Calculated properties

G0W0@r2SCAN (with r2SCAN's spin-orbit coupling added) predicts that Ni2In-type SrF2 has a computed lowest direct G₀W₀ quasiparticle gap including SOC of 10.28 eV and a smallest vertical gap minus band gap by single-shot GW including spin-orbit effects of 0.00 eV.
G0W0@r2SCAN (with r2SCAN's spin-orbit coupling added) predicts that scheelite-type LuAsO4 has a computed lowest direct G₀W₀ quasiparticle gap including SOC of 6.73 eV and a smallest vertical gap minus band gap by single-shot GW including spin-orbit effects of 0.00 eV.